Calculated properties

compound, space group, functional, remark, result
FeCuP₂, P2₁/m, GGA-PBEsol, -, volume per atom 12.1 Å3/atom
CoCuNaTeSe, P3m1, PET-OMat-S (machine-learned potential), -, E_form -0.30 eV per atom
C₂₈H₂₄N₂O₄Se₄, P1̄, AK13, doubtful, direction-averaged hole mass mh (harmonic mean) 7.484 m₀
PtPdCe₄N₄, Cmmm, r²SCAN, -, DOS near EF (about ±0.2 eV) 1.435 states/eV per atom